| crystal | space group | theory | computed energy gap [eV] |
|---|---|---|---|
| Ti3O5(SeO3) | P1, triclinic | HSE06 | 3.94 |
| Ca8Zn2Ga | C2/m | r2SCAN | 0.00 |
| La3Y13O24 (lanthanum yttrium oxide) | P1, triclinic | HSE06 | 5.34 |
| K4RhO5 (potassium rhodium oxide) | I4, tetragonal | HSE06 | 2.12 |
| Ba3LaBiS6 (barium lanthanum bismuth sulfide) | R-3c, rhombohedral | HSE06 | 2.80 |
| Mg2Ir5CuB2 (magnesium iridium copper boride) | P4/mbm, tetragonal | r2SCAN | 0.00 |
| Cu3Se2 (copper selenide) | R32, rhombohedral | r2SCAN | 0.00 |
| Na4Sc3PuS8 (sodium scandium plutonium sulfide) | R-3m, rhombohedral | HSE06 | 1.87 |
| CH6N2O3 | Pbcn, orthorhombic | HSE06 | 6.71 |
| Rb3LiCa2F9 | P-3m1 | HSE06 | 0.36 |
| RuPSe | P21/c | GW (G0W0@r²SCAN) | 0.64 |
| BaAgF4 (barium silver fluoride) | C2/c, monoclinic | HSE06 | 2.83 |